Computed values

## CuCd2AlS4 (space group I-4)
DFT-HSE06 results
theoretical VBM–CBM gap: 2.27 eV

## HfMn2Al4 (space group I4/mmm)
DFT-PBEsol results
mean atomic volume: 14.7 Å3/atom